Calculations on LiPtBi (P6₃/mmc, hexagonal) with r²SCAN+rVV10 (remark: with spin-orbit coupling) yield an energy above competing phases of 80 meV/atom.